cuprite (copper(I) oxide), neutral interstitial oxygen (O_i), calculated in a cell of 24 atoms; GGA-PBE (remark: doubtful: the moment doesn't fit the electron count, so bands are partly filled on this k-mesh); net spin moment of the cell 1.741 μB; largest spin moment on one atom 0.269 μB
buetschliite (CaK2C2O6), strontium-for-potassium substitution (SrK), 1/8 substitution; LDA (remark: doubtful: the moment doesn't fit the electron count, so bands are partly filled on this k-mesh); net spin moment of the cell 0.750 μB; largest spin moment on one atom 0.133 μB
GaAl3N4 (P-43m), neutral Ga vacancy, 32-atom cell; GGA-PBEsol; net spin moment of the cell 3 μB; largest spin moment on one atom 0.420 μB
Zn4MgS4Se (Cm, No. 8), neutral vacancy on the zinc sublattice (VZn) (site 1 of 4), calculated in a cell of 30 atoms; GGA-PBEsol (remark: doubtful); net spin moment of the cell 0.189 μB; largest spin moment on one atom 0.035 μB
ZnCa2P2 (I4/mmm, No. 139), sodium-for-calcium substitution (NaCa), 1/10 substitution; GGA-PBEsol (remark: doubtful); net spin moment of the cell 0.156 μB; largest spin moment on one atom 0.012 μB
cubic STO (Pm-3m, No. 221), neutral vacancy on the strontium sublattice (VSr), calculated in a cell of 35 atoms; LDA (remark: doubtful: the moment doesn't fit the electron count, so bands are partly filled on this k-mesh); net spin moment of the cell 0.726 μB; largest spin moment on one atom 0.039 μB
PbHfO3 (Pbam), In substituting for Pb (4-fold site), 1 in 8; GGA-PBEsol (remark: doubtful: the moment doesn't fit the electron count, so bands are partly filled on this k-mesh); net spin moment of the cell 0.667 μB; largest spin moment on one atom 0.100 μB
graphite (C) (P63/mmc), B substituting for C (site 1 of 2), under +3% of biaxial strain in the (0001) plane, 1 in 48; LDA (remark: doubtful); net spin moment of the cell 0.064 μB; largest spin moment on one atom 0.002 μB
zinc metastannate (P2/c, No. 13), aluminum-for-tin substitution (AlSn), 25% Al doping; PW91+U (remark: doubtful); net spin moment of the cell 0.000 μB; largest spin moment on one atom 0.000 μB
BST50 (R3m, No. 160), bismuth-for-titanium substitution (BiTi) (site 2 of 2), 12.5% Bi doping; PBEsol+U (remark: doubtful); net spin moment of the cell 0.407 μB; largest spin moment on one atom 0.077 μB
Ta2O5 (Cmmm), neutral O vacancy (site 1 of 3), 28-atom cell; r²SCAN (remark: doubtful: the moment doesn't fit the electron count, so bands are partly filled on this k-mesh); net spin moment of the cell 1.188 μB; largest spin moment on one atom 0.257 μB
magnesium metasilicate (C2/m, No. 12), nitrogen-for-oxygen substitution (NO) (site 2 of 3), 1/18 substitution; LAK; net spin moment of the cell 1 μB; largest spin moment on one atom 0.577 μB
Al4ZnMgO8 (P1, No. 1), tin-for-aluminum substitution (SnAl) (site 4 of 4), 1/8 substitution; GGA-PBE (remark: doubtful); net spin moment of the cell 0.124 μB; largest spin moment on one atom 0.042 μB
cadmium diarsenide (I4_122, No. 98), neutral arsenic on the cadmium site (AsCd), calculated in a cell of 24 atoms; LDA (remark: doubtful); net spin moment of the cell 0.001 μB; largest spin moment on one atom 0.000 μB
molybdenum(VI) oxide-II (P2_1/m, No. 11), fluorine-for-oxygen substitution (FO) (site 2 of 3), 1/24 substitution; rVV10 (remark: doubtful: the moment doesn't fit the electron count, so bands are partly filled on this k-mesh); net spin moment of the cell 0.556 μB; largest spin moment on one atom 0.058 μB
ZnMg5O6 (Cm, No. 8), neutral vacancy on the magnesium sublattice (VMg) (site 5 of 5), calculated in a cell of 36 atoms; rev-vdW-DF2+U; net spin moment of the cell 2 μB; largest spin moment on one atom 0.180 μB
AlInZn3O6 (R3m, No. 160), thallium-for-zinc substitution (TlZn) (site 1 of 3), 1/12 substitution; PBEsol0 (remark: doubtful); net spin moment of the cell 0.500 μB; largest spin moment on one atom 0.075 μB
hexagonal cadmium sulphide, bromine-for-sulfur substitution (BrS), 25% Br doping; GGA-PBEsol (remark: doubtful); net spin moment of the cell 0.002 μB; largest spin moment on one atom 0.001 μB
MoWSe4 (P-6m2, No. 187), tantalum-for-tungsten substitution (TaW), 1/4 substitution; HSE (remark: doubtful); net spin moment of the cell 0.500 μB; largest spin moment on one atom 0.087 μB
YInScAlO6 (R3), Si substituting for Al, 1 in 4; r²SCAN (remark: doubtful); net spin moment of the cell 0.407 μB; largest spin moment on one atom 0.016 μB
zinc orthotellurate (R3, No. 146), neutral vacancy on the tellurium sublattice (VTe), calculated in a cell of 40 atoms; r²SCAN+D3(BJ)-ATM; net spin moment of the cell 6 μB; largest spin moment on one atom 0.742 μB
Ga3Al3P5As (P1), neutral P vacancy (site 2 of 5), 24-atom cell; GGA-PBE (remark: doubtful); net spin moment of the cell 0.083 μB; largest spin moment on one atom 0.014 μB
antifluorite potassium telluride, neutral vacancy on the potassium sublattice (VK), calculated in a cell of 24 atoms; r²SCAN; net spin moment of the cell 1 μB; largest spin moment on one atom 0.116 μB
GeSi2N4 (Imma, No. 74), carbon-for-nitrogen substitution (CN) (next to 1 Ge and 3 Si), 6.25% C doping; GGA-PBEsol (remark: doubtful); net spin moment of the cell 0.456 μB; largest spin moment on one atom 0.111 μB
Sc5In2N7 (C2/m), neutral In vacancy, 28-atom cell; TPSS (remark: doubtful); net spin moment of the cell 0.275 μB; largest spin moment on one atom 0.097 μB
LiNaClBr (R3m, No. 160), neutral vacancy on the bromine sublattice (VBr), calculated in a cell of 28 atoms; AM05; net spin moment of the cell 1.001 μB; largest spin moment on one atom 0.020 μB
RbNaHI (P4mm), Te substituting for I, 12.5% Te; LDA; net spin moment of the cell 1 μB; largest spin moment on one atom 0.546 μB
Al3P2As (P1, No. 1), selenium-for-arsenic substitution (SeAs) (site 1 of 2), 1/4 substitution; GGA-PBE (remark: doubtful); net spin moment of the cell 0.276 μB; largest spin moment on one atom 0.009 μB
In2Ge2O7 (Fd-3m), neutral Ge vacancy, 44-atom cell; vdW-DF; net spin moment of the cell 4 μB; largest spin moment on one atom 0.561 μB
HfSSe (P-3m1, No. 164), antimony-for-sulfur substitution (SbS), 1/8 substitution; GGA-PBE (remark: doubtful); net spin moment of the cell 0.444 μB; largest spin moment on one atom 0.241 μB
Hf2ZrSnO8 (Pmmm), Nb substituting for Hf (site 1 of 2), 1 in 4; r²SCAN; net spin moment of the cell 0.925 μB; largest spin moment on one atom 0.712 μB
CrMoS4 (P-6m2, No. 187), neutral vacancy on the sulfur sublattice (VS) (next to 3 Cr), calculated in a cell of 24 atoms; LDA (remark: doubtful); net spin moment of the cell 4 μB; largest spin moment on one atom 1.832 μB